Simulation summary

formula  space group  theory  imaginary part of the refractive index at 193 nm
GaHNaSb  #186  GGA-PBEsol  2.176